Computed values

crystal  symmetry  case  functional  remark  result
gaseous RhH(EtCp)Cl(CO)  -  -  ωB97X-D3(BJ)  -  μ 5.44 D
(001) facet of monoclinic-phase HfO2, fluorinated to 7.6 bridging F per nm²  -  surface O atom (bonded to 2 Hf, and to Hf of the adsorbate; 0.2 Å below the adsorbate-free surface's top heavy atom) beside intact adsorbed HfCl4, coverage 0.95 per nm²  r2SCAN ΔSCF on r2SCAN+rVV10 geometries  its lab check passed, but had no case like this; one of several forms of this termination; the surface is metastable, as it has a lower form  O 1s XPS peak position on a binding-energy scale zeroed at the adsorbate-free surface's vacuum level and calibrated with one measured line 536.55 eV; O 1s binding energy shift relative to the substrate peak 0.11 eV; O 1s CLS in the initial-state approximation, relative to the substrate peak -0.08 eV; O 1s final-state shift vs. the substrate line 0.19 eV
AlMe2Cl adsorbed on Si(111), with one OH on each top Si atom  -  coverage 0.87 per nm², intact  r2SCAN+rVV10  not checked against measurements; an idealized termination  adsorption energy referenced to ½ [Me2AlCl]2 -0.85 eV
HfZrO4  No. 7  La_Hf center, polar orthorhombic phase, Hf and Zr in alternate (001) planes, charge +1, spin 1, about C1 symmetry, nucleus: Hf with 7 O at 2.02 to 2.25 Å, 7.2 Å from the atom with the most spin  HSE06 hybrid DFT  a lower, rearranged state exists; the defect's images may have set the spin's place; the isotropic part lacks core polarization  principal component of A(¹⁷⁷Hf) with the smallest absolute value -11.7 MHz; intermediate-magnitude principal value of the ¹⁷⁷Hf hyperfine tensor -12.6 MHz; hafnium-177 hyperfine interaction tensor eigenvalue farthest from zero -13.5 MHz
the gas-phase dissociative ionization e⁻ + GaF3 → GaF2 + F⁺ + 2 e⁻  -  -  CCSD(T)//ωB97X-D3(BJ)  not checked against measurements  thermodynamic threshold (T = 0 K) 22.58 eV
hydroxylated α-cristobalite SiO2(101) (4.9 OH/nm², single silanols)  -  etch step (*NH)SiF3 + H2O(g) → *NH2 + SiF3(OH)(g) (H2O breaking the last Si-N back bond), 1.63 nm² cell  rev-vdW-DF2//r2SCAN+rVV10  r2SCAN+rVV10 missed its lab check on barriers  activation barrier relative to the adsorbed reactants 1.27 eV; transition-state energy relative to the separated reactants 0.53 eV; transition-state energy relative to the adsorbed products 1.62 eV
monolayer of GeS isostructural with SnS  -  at -1% biaxial strain, uniform polarization reversal at fixed lattice  r2SCAN+rVV10  not checked against measurements; the gap closes away from the polar form, so it's sensitive to the k-mesh  switching barrier Eb 573.61 meV per 4-atom cell
clean (111) facet of Cu  -  RuO4 adsorbed on a full inhibitor layer of iodoethane (bound by EtI → C2H5* + I*; 2.7 per nm²), less one molecule per cell,, 1.48 nm² cell  r2SCAN+rVV10  -  shortest distance from the molecule's O to the surface's Cu 1.95 angstrom; z(Ru, precursor) − z(top heavy atom, undisturbed layer) -0.3 angstrom; adsorbate net charge from Bader analysis -2.02 e